Calculated properties

compound; symmetry; method; result
triclinic PdMo2O7; No. 1; DFT-HSE06; calculated E_gap 3.19 eV
RbTl2In2Br5; P2; DFT-HSE06; calculated minimum direct band gap 2.68 eV